PET-MAD-S 1.6 (machine-learned potential) predicts that Pb₃CGe₂ (No. 8) has a shear modulus (Hill average) of 20.88 GPa, a Young's modulus (Hill average) of 55.18 GPa, a Poisson's ratio (Hill average) of 0.321, a longitudinal speed of sound in a polycrystal of 3.168 km/s, a transverse speed of sound in a polycrystal of 1.626 km/s and an elastic Debye temperature of 180.1 K.
r2SCAN+D4 gives Ga2SeS (P-6m2) a shear modulus (Hill average) of 20.51 GPa, a Young's modulus (Hill average) of 50.91 GPa, an elastic constant C11 of 112.4 GPa, an elastic constant C12 of 29.14 GPa and an elastic constant C13 of 8.98 GPa.